compound; symmetry; case; method; electronic DOS in a window of about ±0.4 eV centered on the Fermi energy [states/eV per atom]
V3AsN; Cmcm; P substituting for N, 1 in 6; GGA-PBEsol; 0.893